{"compound": "chalcopyrite CdGeP2", "space_group": "I-42d", "method": "HSE06 under pressure (with r2SCAN's cells and pressures)", "HSE06 minimum direct gap deformation potential dE_g^dir/d ln V [eV]": -7.10}